Calculated properties

Formula & Symmetry & Case & Method & Remark & Result \\
\hline
CrTaC$_{2}$ & P4/mmm, #123 & (110) surface plane, film 6.5 angstroms in thickness & DFT-HSE06 & - & N(E) within ~0.2 eV of E$_{F}$ 0.232 states/eV per atom; spin polarization P close to the Fermi level 54.34 %; highest spin magnetic moment among all atomic sites 2.631 Bohr magnetons \\
HfPd$_{2}$Au & P4/mmm, #123 & (110) surface plane, film 4.8 angstroms in thickness & DFT-PBEsol & doubtful & N(E) within ~0.2 eV of E$_{F}$ 0.455 states/eV per atom \\
MoPt$_{5}$Cu$_{4}$ & P4/mmm, #123 & - & r²SCAN+D3(BJ)-ATM & - & N(E) within ~0.2 eV of E$_{F}$ 0.689 states/eV per atom \\
Sr4Pt2Au & R-3m & (0001) surface, 8.5 Å film & DFT-r2SCAN & - & N(E) within ~0.2 eV of E$_{F}$ 0.445 states/eV per atom \\
Ag$_{2}$Al & C2/c, #15 & (001) surface plane, film 11.5 angstroms in thickness & MGGAC & - & N(E) within ~0.2 eV of E$_{F}$ 0.287 states/eV per atom \\
In$_{8}$Se & I4/mmm, #139 & (110) surface plane, film 16.0 angstroms in thickness & r²SCAN+SOC & - & N(E) within ~0.2 eV of E$_{F}$ 0.365 states/eV per atom \\
Sc$_{3}$O & R$\bar{3}$c, #167 & (10$\bar{1}$0) surface plane, film 8.1 angstroms in thickness & DFT-r2SCAN & - & N(E) within ~0.2 eV of E$_{F}$ 1.084 states/eV per atom \\
PdV2S2Se4 & C2/m & - & DFT (LDA) & - & N(E) within ~0.2 eV of E$_{F}$ 0.282 states/eV per atom \\
V$_{3}$CoNi$_{2}$ & P4/mmm, #123 & - & HISS & - & N(E) within ~0.2 eV of E$_{F}$ 0.557 states/eV per atom \\
Y$_{4}$PdZn$_{2}$Al & R$\bar{3}$m, #166 & (10$\bar{1}$0) surface plane, film 5.7 angstroms in thickness & HSEsol & - & N(E) within ~0.2 eV of E$_{F}$ 0.543 states/eV per atom \\
CaRhBi$_{2}$ & P4/nmm, #129 & - & r²SCAN+SOC & - & N(E) within ~0.2 eV of E$_{F}$ 0.718 states/eV per atom \\
FeCoNi2 & P-3m1 & (10-10) surface, 6.4 Å film & HISS & - & N(E) within ~0.2 eV of E$_{F}$ 0.251 states/eV per atom; spin polarization P close to the Fermi level 10.03 %; highest spin magnetic moment among all atomic sites 3.260 Bohr magnetons \\
ordered InAs$_{0.25}$Sb$_{0.75}$ & C2/m, #12 & - & DFT-PBEsol & - & N(E) within ~0.2 eV of E$_{F}$ 0.581 states/eV per atom; Hill shear modulus 18.72 GPa; modulus of elasticity (Hill average) 50.80 GPa; Poisson's ratio from the Hill-averaged bulk and shear moduli 0.357; polycrystalline longitudinal elastic wave velocity v$_{l}$ 3.434 km s⁻¹; transverse sound velocity v$_{t}$ of the polycrystalline aggregate 1.621 km s⁻¹ \\
ScRuNiZn & F-43m & - & HISS & - & N(E) within ~0.2 eV of E$_{F}$ 0.370 states/eV per atom; average v$_{F}$ 7.458 10⁵ m/s \\
WNiSi & - & (001) surface slab, thickness ≈ 10 Å, indices referred to the ordered cell, Mo substituted for the outermost W & DFT (LDA) & - & N(E) within ~0.2 eV of E$_{F}$ 0.629 states/eV per atom \\
Co$_{2}$Ag$_{2}$Cu$_{3}$ & C2/m, #12 & (001) surface plane, film 11.8 angstroms in thickness & DFT-r2SCAN & - & N(E) within ~0.2 eV of E$_{F}$ 0.432 states/eV per atom; spin polarization P close to the Fermi level -30.97 %; highest spin magnetic moment among all atomic sites 1.911 Bohr magnetons \\
Ti$_{6}$Bi$_{2}$N & P$\bar{3}$m1, #164 & (0001) surface plane, film 14.4 angstroms in thickness & DFT-PBEsol & - & N(E) within ~0.2 eV of E$_{F}$ 1.236 states/eV per atom \\
ZrAg$_{5}$ & P4/mmm, #123 & (110) surface plane, film 6.2 angstroms in thickness & DFT (LDA) & - & N(E) within ~0.2 eV of E$_{F}$ 0.530 states/eV per atom \\
Ba$_{3}$Ga$_{2}$ & - & (110) surface slab, ≈12 Å thick, Ba → Ca substitution at the outermost Ba sites & DFT-HSE06 & - & N(E) within ~0.2 eV of E$_{F}$ 0.606 states/eV per atom \\
BaCuSi & P-6m2 & (11-20) surface, 8.2 Å film & TM & - & N(E) within ~0.2 eV of E$_{F}$ 0.753 states/eV per atom \\
BaZn$_{2}$InSn & P4/nmm, #129 & (100) surface plane, film 9.3 angstroms in thickness & DFT-HSE06 & doubtful & N(E) within ~0.2 eV of E$_{F}$ 0.324 states/eV per atom \\
TiTaW & P3m1, #156 & (11$\bar{2}$0) surface plane, film 11.3 angstroms in thickness & DFT-HSE06 & - & N(E) within ~0.2 eV of E$_{F}$ 0.778 states/eV per atom \\
Ta$_{8}$Au & I4/mmm, #139 & (001) surface plane, film 3.4 angstroms in thickness & DFT-HSE06 & - & N(E) within ~0.2 eV of E$_{F}$ 0.829 states/eV per atom \\
MgCu$_{5}$ & R32, #155 & (10$\bar{1}$0) surface plane, film 5.2 angstroms in thickness & BEEF-vdW & - & N(E) within ~0.2 eV of E$_{F}$ 0.415 states/eV per atom \\